Simulation summary

FrNa2LiCu2P2 in C2/m (at 4 GPa) was studied in PBEsol, where its strong optical absorption onset E<sub>onset</sub> at 10 μm⁻¹ equals 1.234 eV, its reflectance R at λ = 589 nm equals 35.38 %, its index of refraction n for 589 nm light equals 3.492, its k (589 nm) equals 1.199, its index of refraction n for 193 nm light equals 1.256 and its k (193 nm) equals 1.335. Y2ScAlO6 in R-3 was studied in GW (G0W0 from HSE06), where its strong optical absorption onset E<sub>onset</sub> at 10 μm⁻¹ equals 7.558 eV, its reflectance R at λ = 589 nm equals 10.06 %, its index of refraction n for 589 nm light equals 1.929, its k (589 nm) equals 0.000, its index of refraction n for 193 nm light equals 2.278 and its k (193 nm) equals 0.000. Within DSH, orthorhombic MgAsP in #21 (+1.5% shear, axes [001] and [010]) is found to have a strong optical absorption onset E<sub>onset</sub> at 10 μm⁻¹ of 2.749 eV, a reflectance R at λ = 589 nm of 29.60 %, an index of refraction n for 589 nm light of 3.386, a k (589 nm) of 0.056, an index of refraction n for 193 nm light of 1.912 and a k (193 nm) of 2.418. BaHfP2O8 in P-3m1 was studied in r2SCAN, where its strong optical absorption onset E<sub>onset</sub> at 10 μm⁻¹ equals 6.010 eV, its reflectance R at λ = 589 nm equals 6.924 %, its index of refraction n for 589 nm light equals 1.714, its k (589 nm) equals 0.000, its index of refraction n for 193 nm light equals 2.167 and its k (193 nm) equals 0.467. Within HSE06, monoclinic SnSi<sub>5</sub>N<sub>8</sub> in #6 (+4.5% shear, axes [010] and [001]) is found to have a strong optical absorption onset E<sub>onset</sub> at 10 μm⁻¹ of 5.884 eV, a reflectance R at λ = 589 nm of 11.00 %, an index of refraction n for 589 nm light of 1.992, a k (589 nm) of 0.000, an index of refraction n for 193 nm light of 2.430 and a k (193 nm) of 0.255. trigonal Ge<sub>2</sub>Bi<sub>2</sub>S<sub>5</sub> in #164 (ε<sub>biax</sub> = +1.2% in the (0001) plane) was studied in rev-vdW-DF2, where its strong optical absorption onset E<sub>onset</sub> at 10 μm⁻¹ equals 1.425 eV, its reflectance R at λ = 589 nm equals 54.81 %, its index of refraction n for 589 nm light equals 5.926, its k (589 nm) equals 2.117, its index of refraction n for 193 nm light equals 0.842 and its k (193 nm) equals 1.489. Within HSE06, monoclinic Ca<sub>4</sub>Al<sub>2</sub>Ge<sub>2</sub>AsP in #6 is found to have a strong optical absorption onset E<sub>onset</sub> at 10 μm⁻¹ of 1.960 eV, a reflectance R at λ = 589 nm of 38.98 %, an index of refraction n for 589 nm light of 4.188, an index of refraction n for 193 nm light of 1.237 and a k (193 nm) of 2.148. orthorhombic B<sub>4</sub>BiAsSb<sub>2</sub> in #38 (ε<sub>biax</sub> = -0.8% in the (001) plane) was studied in r2SCAN, where its strong optical absorption onset E<sub>onset</sub> at 10 μm⁻¹ equals 2.702 eV, its reflectance R at λ = 589 nm equals 34.23 %, its index of refraction n for 589 nm light equals 3.819, its k (589 nm) equals 0.078, its index of refraction n for 193 nm light equals 1.869 and its k (193 nm) equals 3.243. tetragonal KAlSiO<sub>4</sub> in #82 (ε<sub>biax</sub> = -0.5% in the (001) plane) was studied in mBJ, where its strong optical absorption onset E<sub>onset</sub> at 10 μm⁻¹ equals 9.504 eV, its reflectance R at λ = 589 nm equals 2.919 %, its index of refraction n for 589 nm light equals 1.412, its k (589 nm) equals 0.000, its index of refraction n for 193 nm light equals 1.486 and its k (193 nm) equals 0.000. When unstrained KAlSiO4 (kalsilite, P63) is measured, the refractive index is 1.54 (at 589 nm, single listed value). POCl3 in Pmn21 (at 4.5 GPa) was studied in B3LYP, where its strong optical absorption onset E<sub>onset</sub> at 10 μm⁻¹ equals 7.035 eV, its reflectance R at λ = 589 nm equals 7.348 %, its index of refraction n for 589 nm light equals 1.744, its k (589 nm) equals 0.000, its index of refraction n for 193 nm light equals 2.035 and its k (193 nm) equals 0.000. Within evGW@r2SCAN, orthorhombic CuHg<sub>2</sub>AlTe<sub>4</sub> in #31 (uniaxial strain ε = -2% along [100]) is found to have a strong optical absorption onset E<sub>onset</sub> at 10 μm⁻¹ of 1.973 eV, a reflectance R at λ = 589 nm of 37.22 %, an index of refraction n for 589 nm light of 3.964, a k (589 nm) of 0.784, an index of refraction n for 193 nm light of 1.565 and a k (193 nm) of 2.093. Within r2SCAN, cubic Li<sub>6</sub>PO<sub>5</sub>I in #216 is found to have a strong optical absorption onset E<sub>onset</sub> at 10 μm⁻¹ of 6.807 eV, a reflectance R at λ = 589 nm of 7.758 %, an index of refraction n for 589 nm light of 1.772, a k (589 nm) of 0.000, an index of refraction n for 193 nm light of 2.325 and a k (193 nm) of 0.056. rhombohedral Zn<sub>2</sub>BiSbO<sub>6</sub> in #148 was studied in GW (G0W0 from r2SCAN), where its strong optical absorption onset E<sub>onset</sub> at 10 μm⁻¹ equals 4.496 eV, its reflectance R at λ = 589 nm equals 12.59 %, its index of refraction n for 589 nm light equals 2.100, its k (589 nm) equals 0.000, its index of refraction n for 193 nm light equals 2.148 and its k (193 nm) equals 1.029. trigonal MnSe in #164 (ε<sub>biax</sub> = +1% in the (0001) plane) was studied in HSE06, where its strong optical absorption onset E<sub>onset</sub> at 10 μm⁻¹ equals 3.244 eV, its reflectance R at λ = 589 nm equals 19.75 %, its index of refraction n for 589 nm light equals 2.599, its k (589 nm) equals 0.000, its index of refraction n for 193 nm light equals 2.172 and its k (193 nm) equals 1.235. Experimentally, unstrained MnSe (cubic, Fm-3m) has a refractive index of 2.697. Within GW (G0W0 from PBEsol), Ca2HfGeO6 in I4/m is found to have a strong optical absorption onset E<sub>onset</sub> at 10 μm⁻¹ of 7.574 eV, a reflectance R at λ = 589 nm of 9.658 %, an index of refraction n for 589 nm light of 1.902, a k (589 nm) of 0.000, an index of refraction n for 193 nm light of 2.260 and a k (193 nm) of 0.000. Within N12-SX, NaCuBi2O2S2 in P-4m2 is found to have a strong optical absorption onset E<sub>onset</sub> at 10 μm⁻¹ of 3.104 eV, a reflectance R at λ = 589 nm of 26.68 %, an index of refraction n for 589 nm light of 3.130, a k (589 nm) of 0.139, an index of refraction n for 193 nm light of 2.249 and a k (193 nm) of 2.165. monoclinic LuAlTa<sub>2</sub>O<sub>8</sub> in #3 was studied in PBEsol, where its strong optical absorption onset E<sub>onset</sub> at 10 μm⁻¹ equals 4.300 eV, its reflectance R at λ = 589 nm equals 16.21 %, its index of refraction n for 589 nm light equals 2.348, its k (589 nm) equals 0.000 and its index of refraction n for 193 nm light equals 1.986. chalcopyrite AgInSe2 in I-42d (+2.4% uniaxial strain along [001], other dimensions held) was studied in r2SCAN, where its strong optical absorption onset E<sub>onset</sub> at 10 μm⁻¹ equals 1.928 eV, its reflectance R at λ = 589 nm equals 27.85 %, its index of refraction n for 589 nm light equals 3.094, its k (589 nm) equals 0.626, its index of refraction n for 193 nm light equals 1.941 and its k (193 nm) equals 2.007. Measurements on unstrained AgInSe2 (chalcopyrite, I-42d) find a refractive index of 2.62 (at 10600 nm). Within PBEsol, monoclinic Li<sub>6</sub>Pb<sub>4</sub>TaNbN<sub>8</sub> in #5 is found to have a strong optical absorption onset E<sub>onset</sub> at 10 μm⁻¹ of 2.284 eV, a reflectance R at λ = 589 nm of 33.07 %, an index of refraction n for 589 nm light of 3.689, an index of refraction n for 193 nm light of 1.719 and a k (193 nm) of 2.157. Within r2SCAN, MgZnHfO4 in Cm is found to have a strong optical absorption onset E<sub>onset</sub> at 10 μm⁻¹ of 5.307 eV, a reflectance R at λ = 589 nm of 9.691 %, an index of refraction n for 589 nm light of 1.904, a k (589 nm) of 0.000 and a k (193 nm) of 0.696. Within DSH, MgAl2O4 spinel in Fd-3m (+0.75% uniaxial strain along [111]) (remark: doubtful: the k-mesh, or the interpolation on it, may be too coarse) is found to have a strong optical absorption onset E<sub>onset</sub> at 10 μm⁻¹ of 9.119 eV. Within TASK, monoclinic Rb<sub>2</sub>PbCd<sub>2</sub>Se<sub>4</sub> in #12 is found to have a strong optical absorption onset E<sub>onset</sub> at 10 μm⁻¹ of 3.635 eV, a reflectance R at λ = 589 nm of 16.24 %, an index of refraction n for 589 nm light of 2.350, a k (589 nm) of 0.000, an index of refraction n for 193 nm light of 1.439 and a k (193 nm) of 1.128. Within HSE06, triclinic KAuSe<sub>2</sub>O<sub>8</sub> in #2 (cell parameters taken from KAuS<sub>2</sub>O<sub>8</sub>) is found to have a strong optical absorption onset E<sub>onset</sub> at 10 μm⁻¹ of 4.342 eV, a reflectance R at λ = 589 nm of 11.41 %, an index of refraction n for 589 nm light of 2.020, a k (589 nm) of 0.000, an index of refraction n for 193 nm light of 2.243 and a k (193 nm) of 0.817. orthorhombic CuInSnSe<sub>4</sub> in #74 was studied in r2SCAN, where its strong optical absorption onset E<sub>onset</sub> at 10 μm⁻¹ equals 1.446 eV, its reflectance R at λ = 589 nm equals 30.10 %, its index of refraction n for 589 nm light equals 3.293, its k (589 nm) equals 0.644, its index of refraction n for 193 nm light equals 1.685 and its k (193 nm) equals 2.178. Within HSE06, Ruddlesden-Popper Ba<sub>2</sub>SnO<sub>4</sub> (uniaxial strain ε = +1% along [110]) is found to have a strong optical absorption onset E<sub>onset</sub> at 10 μm⁻¹ of 5.323 eV, a reflectance R at λ = 589 nm of 9.964 %, an index of refraction n for 589 nm light of 1.923, a k (589 nm) of 0.000, an index of refraction n for 193 nm light of 2.336 and a k (193 nm) of 0.358. Within HSE06, CsKCa2Sb2 in P4mm is found to have a strong optical absorption onset E<sub>onset</sub> at 10 μm⁻¹ of 2.640 eV, a reflectance R at λ = 589 nm of 23.24 %, an index of refraction n for 589 nm light of 2.861, a k (589 nm) of 0.001, an index of refraction n for 193 nm light of 0.825 and a k (193 nm) of 1.196. Within r2SCAN+rVV10, monoclinic IrSnTe in #14 is found to have a strong optical absorption onset E<sub>onset</sub> at 10 μm⁻¹ of 1.312 eV, a reflectance R at λ = 589 nm of 45.78 %, an index of refraction n for 589 nm light of 4.652, a k (589 nm) of 1.541, an index of refraction n for 193 nm light of 1.425 and a k (193 nm) of 2.483. Within mTASK, rhombohedral B<sub>5</sub>AlN<sub>4</sub>P<sub>2</sub> in #146 is found to have a strong optical absorption onset E<sub>onset</sub> at 10 μm⁻¹ of 4.370 eV, a reflectance R at λ = 589 nm of 18.49 %, an index of refraction n for 589 nm light of 2.509, a k (589 nm) of 0.000, an index of refraction n for 193 nm light of 3.244 and a k (193 nm) of 1.266. monoclinic Sb<sub>2</sub>O<sub>3</sub> in #12 was studied in OFR2, where its strong optical absorption onset E<sub>onset</sub> at 10 μm⁻¹ equals 2.459 eV, its reflectance R at λ = 589 nm equals 27.90 %, its index of refraction n for 589 nm light equals 3.227, its k (589 nm) equals 0.192, its index of refraction n for 193 nm light equals 1.995 and its k (193 nm) equals 1.852. Experimentally, Sb2O3 (valentinite) has a refractive index of 2.35 (at 589 nm, orthorhombic). Within HSE06, tetragonal Sr<sub>2</sub>HfTiO<sub>6</sub> in #123 (under 7.5 GPa) is found to have a strong optical absorption onset E<sub>onset</sub> at 10 μm⁻¹ of 4.865 eV, a reflectance R at λ = 589 nm of 12.12 %, an index of refraction n for 589 nm light of 2.068, a k (589 nm) of 0.000, an index of refraction n for 193 nm light of 1.959 and a k (193 nm) of 0.771. tetragonal MgPb<sub>3</sub>S<sub>2</sub>SeTe in #107 (uniaxial strain ε = +0.8% along [110]) was studied in HSE06, where its strong optical absorption onset E<sub>onset</sub> at 10 μm⁻¹ equals 2.043 eV, its reflectance R at λ = 589 nm equals 41.24 %, its index of refraction n for 589 nm light equals 4.502, its k (589 nm) equals 0.610, its index of refraction n for 193 nm light equals 1.364 and its k (193 nm) equals 1.901. Within QSGW, hexagonal LaF<sub>3</sub> in #194 (uniaxial strain ε = -1% along [0001]) is found to have a strong optical absorption onset E<sub>onset</sub> at 10 μm⁻¹ of 13.15 eV, a reflectance R at λ = 589 nm of 4.423 %, an index of refraction n for 589 nm light of 1.533, a k (589 nm) of 0.000, an index of refraction n for 193 nm light of 1.583 and a k (193 nm) of 0.000. Experimentally, unstrained LaF3 (P-3c1) has a refractive index of 1.639 (single crystal, at 325 nm, 300 K).